Within HSE, Cs2PtF4Cl2 in I4/mmm is found to have a calculated E_gap of 3.59 eV.
Al4N5Sc in I-4m2, tetragonal was studied in GGA-PBEsol (remark: without LO-TO splitting), where its top zone-centre optical mode equals 812 1/cm.